Computed values

r²SCAN + SOC predicts that HfS2 [R-3m] (remark: The undoped crystal's own electrons and holes change the coefficient by 10 μV/K or more up to 10¹⁸ per cm³ at 900 K, and the second set's often at heavier doping and lower temperature too. Those values hang on the gap, and on giving electrons and holes the same relaxation time. r2SCAN usually makes a gap too narrow. HSE06 gives these bands a gap of 1.80 eV) has a thermoelectric power of the undoped crystal at 600 K with density-of-states scattering of -266 μV/K and a thermoelectric power of the undoped crystal at 900 K with density-of-states scattering of -140 μV/K.

HSE06 + SOC predicts that BiSb3Te6 [Cm] has a thermoelectric power of the undoped crystal at room temperature with density-of-states scattering of -148 μV/K, a thermoelectric power of the undoped crystal at 600 K with density-of-states scattering of -93 μV/K and a thermoelectric power of the undoped crystal at 900 K with density-of-states scattering of -80 μV/K.

HSE06 + SOC predicts that MgCuP [Pnma] has a thermoelectric power of the undoped crystal at room temperature with density-of-states scattering of -462 μV/K, a thermoelectric power of the undoped crystal at 600 K with density-of-states scattering of -264 μV/K and a thermoelectric power of the undoped crystal at 900 K with density-of-states scattering of -202 μV/K.

HSE06 + SOC gives SrZn2As2 [P-3m1] a thermoelectric power of the undoped crystal at 600 K with density-of-states scattering of -120 μV/K and a thermoelectric power of the undoped crystal at 900 K with density-of-states scattering of -114 μV/K.